Computed values

We ran ωB97M-V//ωB97X-D3(BJ) on the gas-phase dissociative electron attachment e⁻ + GaMe(AsH3) → Ga(AsH3) + CH3⁻ (remark: not checked against measurements) and found that its thermochemical threshold energy at 0 K is 2.61 eV.
When the gas-phase ion-pair formation e⁻ + SiI(NMe2) → SiI⁺ + NMe2⁻ + e⁻ is calculated with ωB97M-V//ωB97X-D3(BJ) (remark: not checked against measurements), the thermochemical threshold energy at 0 K is 10.58 eV.
We ran r²SCAN-D4//ωB97X-D3(BJ) on the gas-phase dissociative electron attachment e⁻ + TaF4(OSiMe3) → TaF4 + OSiMe3⁻ (remark: not checked against measurements) and found that its thermochemical threshold energy at 0 K is 2.60 eV.
We ran PBE0-D3(BJ)//ωB97X-D3(BJ) on the gas-phase ion-pair formation e⁻ + Ir(hfac)(CO)2 → Ir(CO)2⁺ + hfac⁻ + e⁻ (hfac: hexafluoroacetylacetonato) (remark: not checked against measurements; a ground state's spin is unsure) and found that its thermochemical threshold energy at 0 K is 9.16 eV.
We ran ωB97M-V//ωB97X-D3(BJ) on the gas-phase dissociative ionization e⁻ + V(NEtMe) → V⁺ + NEtMe + 2 e⁻ (remark: not checked against measurements; unsure, as CCSD(T) disagrees) and found that its thermochemical threshold energy at 0 K is 9.37 eV.
When the gas-phase dissociative ionization e⁻ + ZrCl2(NMe2) → ZrCl(NMe2)⁺ + Cl + 2 e⁻ is calculated with B2GP-PLYP-D3(BJ)//ωB97X-D3(BJ) (remark: not checked against measurements), the thermochemical threshold energy at 0 K is 11.61 eV.
We ran r²SCAN-D4//ωB97X-D3(BJ) on the gas-phase dissociative ionization e⁻ + SnMe2(iPr) → SnMe2 + iPr⁺ + 2 e⁻ (remark: not checked against measurements) and found that its thermochemical threshold energy at 0 K is 8.67 eV.
We ran ωB97M-V//ωB97X-D3(BJ) on the electron-induced heterolytic cleavage BiF4 → BiF3⁺ + F⁻ in the gas phase (remark: not checked against measurements) and found that its thermochemical threshold energy at 0 K is 10.09 eV.
We ran CCSD(T)//ωB97X-D3(BJ) on the electron-induced loss of a singly charged oxygen cation from gas-phase BOF2 leaving neutral BF2 and 2 free electrons (remark: not checked against measurements) and found that its thermochemical threshold energy at 0 K is 19.16 eV.
When the gas-phase ion-pair formation e⁻ + P(vinyl) → P⁻ + C2H3⁺ + e⁻ is calculated with B2GP-PLYP-D3(BJ)//ωB97X-D3(BJ) (remark: not checked against measurements), the thermochemical threshold energy at 0 K is 11.46 eV.
When the gas-phase ion-pair formation e⁻ + AlH(nBu) → Al(nBu)⁺ + H⁻ + e⁻ is calculated with ωB97M-V//ωB97X-D3(BJ) (remark: not checked against measurements), the thermochemical threshold energy at 0 K is 8.31 eV.
We ran r²SCAN-D4//ωB97X-D3(BJ) on the gas-phase dissociative ionization e⁻ + ClCN → CN⁺ + Cl + 2 e⁻ (parent molecule: cyanogen chloride) and found that its thermochemical threshold energy at 0 K is 18.35 eV.
We ran PBE0-D3(BJ)//ωB97X-D3(BJ) on the gas-phase dissociative ionization e⁻ + MgCl(OMe) → Mg(OMe)⁺ + Cl + 2 e⁻ (remark: not checked against measurements) and found that its thermochemical threshold energy at 0 K is 12.15 eV.
When the electron-induced heterolytic cleavage LaH2(OH) → LaH(OH)⁺ + H⁻ in the gas phase is calculated with r²SCAN-D4//ωB97X-D3(BJ) (remark: not checked against measurements), the thermochemical threshold energy at 0 K is 7.36 eV.
When the gas-phase dissociative electron attachment e⁻ + WHCl3 → WHCl2 + Cl⁻ is calculated with ωB97M-V//ωB97X-D3(BJ) (remark: not checked against measurements), the thermochemical threshold energy at 0 K is 0.69 eV.
We ran ωB97M-V//ωB97X-D3(BJ) on the gas-phase dissociative electron attachment e⁻ + SiMe(SH) → Si(SH) + CH3⁻ (remark: not checked against measurements) and found that its thermochemical threshold energy at 0 K is 3.09 eV.
When the gas-phase ion-pair formation e⁻ + ZrF(NMe2)2 → ZrF(NMe2)⁺ + NMe2⁻ + e⁻ is calculated with B2GP-PLYP-D3(BJ)//ωB97X-D3(BJ) (remark: not checked against measurements), the thermochemical threshold energy at 0 K is 9.72 eV.
We ran PBE0-D3(BJ)//ωB97X-D3(BJ) on the gas-phase dissociative electron attachment e⁻ + AsOBr → AsBr + O⁻ (remark: not checked against measurements) and found that its thermochemical threshold energy at 0 K is 3.56 eV.
When the gas-phase dissociative electron attachment e⁻ + SeH(OMe) → SeH⁻ + OCH3 is calculated with B2GP-PLYP-D3(BJ)//ωB97X-D3(BJ) (remark: not checked against measurements), the thermochemical threshold energy at 0 K is 0.05 eV.
We ran r²SCAN-D4//ωB97X-D3(BJ) on the gas-phase dissociative electron attachment e⁻ + InMe(SiMe3) → InMe + SiMe3⁻ (remark: not checked against measurements) and found that its thermochemical threshold energy at 0 K is 0.41 eV.
When the gas-phase dissociative electron attachment e⁻ + MoHCl3 → MoHCl2 + Cl⁻ is calculated with B2GP-PLYP-D3(BJ)//ωB97X-D3(BJ) (remark: not checked against measurements), the thermochemical threshold energy at 0 K is 0.45 eV.
When the gas-phase ion-pair formation e⁻ + AsH2(SMe) → AsH(SMe)⁺ + H⁻ + e⁻ is calculated with B2GP-PLYP-D3(BJ)//ωB97X-D3(BJ) (remark: not checked against measurements), the thermochemical threshold energy at 0 K is 9.78 eV.
We ran r²SCAN-D4//ωB97X-D3(BJ) on the gas-phase dissociative ionization e⁻ + Ir(Me-amd)(C2H4)2 → Ir(Me-amd)(C2H4) + C2H4⁺ + 2 e⁻ (Me-amd: N,N'-dimethylacetamidinato) (remark: not checked against measurements) and found that its thermochemical threshold energy at 0 K is 12.43 eV.
We ran B2GP-PLYP-D3(BJ)//ωB97X-D3(BJ) on the gas-phase ion-pair formation e⁻ + TiCl2(NMe2)2 → TiCl2(NMe2)⁺ + NMe2⁻ + e⁻ (remark: not checked against measurements) and found that its thermochemical threshold energy at 0 K is 10.31 eV.
We ran CCSD(T)//ωB97X-D3(BJ) on the gas-phase DEA reaction MoF5(NH2) + e⁻ → MoF4(NH2) + F⁻ (remark: not checked against measurements; some of this molecule's thresholds have a large triples correction) and found that its thermochemical threshold energy at 0 K is -0.12 eV.
We ran B2GP-PLYP-D3(BJ)//ωB97X-D3(BJ) on the gas-phase DEA reaction CHFI2 + e⁻ → CFI2 + H⁻ (remark: not checked against measurements) and found that its thermochemical threshold energy at 0 K is 3.42 eV.
When the reaction MoO2Cl2(AsH3)(g) + e⁻ → MoO2Cl2⁻(g) + AsH3⁺(g) + e⁻ is calculated with ωB97M-V//ωB97X-D3(BJ) (remark: not checked against measurements), the thermochemical threshold energy at 0 K is 6.96 eV.
When the gas-phase dissociative ionization e⁻ + AlMe2(OAc) → AlMe2⁺ + OAc + 2 e⁻ is calculated with B2GP-PLYP-D3(BJ)//ωB97X-D3(BJ) (remark: not checked against measurements), the thermochemical threshold energy at 0 K is 12.07 eV.
We ran r²SCAN-D4//ωB97X-D3(BJ) on the gas-phase dissociative ionization e⁻ + BH(NEtMe) → B(NEtMe) + H⁺ + 2 e⁻ (remark: not checked against measurements) and found that its thermochemical threshold energy at 0 K is 16.86 eV.
We ran PBE0-D3(BJ)//ωB97X-D3(BJ) on the gas-phase DEA reaction RuF6 + e⁻ → RuF5 + F⁻ (remark: not checked against measurements) and found that its thermochemical threshold energy at 0 K is -1.52 eV.
We ran ωB97M-V//ωB97X-D3(BJ) on the gas-phase ion-pair formation e⁻ + SiMe2Br → SiMeBr⁺ + CH3⁻ + e⁻ (remark: not checked against measurements) and found that its thermochemical threshold energy at 0 K is 10.71 eV.
When the gas-phase dissociative electron attachment e⁻ + RuBr2(CO)2 → RuBr(CO)2 + Br⁻ is calculated with ωB97M-V//ωB97X-D3(BJ) (remark: not checked against measurements), the thermochemical threshold energy at 0 K is -0.91 eV.